First-principles data

- orthorhombic strontium bismuth tantalate [Cmc2$_{1}$], tantalum-site barium: DD-RSH-CAM closest barium–oxygen distance, charge state +1 2.45 Å, barium displacement from the lattice site in the +1 charge state 1.12 Å, closest barium–oxygen distance, charge state -1 2.40 Å, barium displacement from the lattice site in the -1 charge state 1.00 Å, closest barium–oxygen distance, charge state -3 2.38 Å, barium displacement from the lattice site in the -3 charge state 0.66 Å